DFT results

compound, symmetry, case, theory, formation energy from the elements [eV per atom]
Si2SO3, C2, C2 order with 38% unlike pairs, RPA@r²SCAN, -2.46